Computed values

compound  space group  method  result
Cu2ZrTe2S  C2/m  HSE06  computed E_gap 0.15 eV
ZnAgCa  Pnma  r²SCAN  principal EFG component V_zz at the Zn site 2.23 ×10²¹ V/m²; zinc electric field gradient (EFG) asymmetry parameter 0.30; modulus of the zinc nuclear quadrupole coupling e²Qq/h 6.59 MHz; highest Zn NQR frequency 1.94 MHz
Ce2UNpN4  P2/m  r²SCAN  net magnetic moment μ 0.00 Bohr magnetons per atom
Ni3Sn-type InTi3  -  r²SCAN  unscreened free-carrier plasma energy ħω_p 2.21 eV; lowest unscreened intraband plasma energy over electric-field directions 1.87 eV; lowest plasmon energy 5.60 eV; LSPR quality factor −ε′/ε″ (λ = 633 nm) 0.01; absorptance averaged over the solar spectrum in the opaque limit 42 %; VLT (10 nm film) 24 %
SnLa6S4  Cmcm  r2SCAN+rVV10  mean atomic volume 28.2 Å3/atom
AlWGe  Fdd2  r²SCAN  reflectance (λ = 450 nm) 46 %; reflectance (λ = 550 nm) 46 %; reflectance (λ = 633 nm) 49 %; reflectance (λ = 650 nm) 49 %
C10H17N3O6  P-1  r2SCAN+rVV10  electron effective mass m* 10.00 mₑ
Sn4As6P  Cc  r2SCAN+rVV10  Sn 5s partial density of states at the Fermi level per eV per Sn atom 0.14; Sn 5p partial density of states at the Fermi level per eV per Sn atom 0.17; As 4s partial density of states at the Fermi level per eV per As atom 0.042; As 4p partial density of states at the Fermi level per eV per As atom 0.22; P 3p partial density of states at the Fermi level per eV per P atom 0.041
Sn3Ca5  I4/mcm  r²SCAN  real permittivity ε′ at 633 nm 16; dielectric loss factor ε″ at 633 nm wavelength 23
Sr2CuAu6Si  R-3m  r²SCAN  density of states at the Fermi level 0.36 per eV per atom
IrInSr2O6  P2_1/c  r²SCAN  number of electrons in occupied 2p states per O atom 5.0; centroid of the occupied O 2p PDOS (E_VBM = 0) -3.45 eV
OsTlBr6  C2/c  r2SCAN+rVV10  absolute value of the spin moment μ_S at the Os site (SOC included) 1.50 Bohr magnetons